Simulation summary

MnP-type ZrTe, relaxed using the r2SCAN functional, b the shortest axis and a the longest by HSE => product ρλ of resistivity and mean free path (constant mean free path, along a) 46.2 ×10⁻¹⁶ Ω m², product ρλ of resistivity and mean free path (constant mean free path, along b) 34.6 ×10⁻¹⁶ Ω m², product ρλ of resistivity and mean free path (constant mean free path, along c) 67.8 ×10⁻¹⁶ Ω m², product ρλ of resistivity and mean free path (constant mean free path, from the conductivity's mean over directions) 45.9 ×10⁻¹⁶ Ω m²
Mg4Rh7As6 [Im-3m], r2SCAN-optimized geometry by HSE => product ρλ of resistivity and mean free path (constant mean free path) 30.0 ×10⁻¹⁶ Ω m²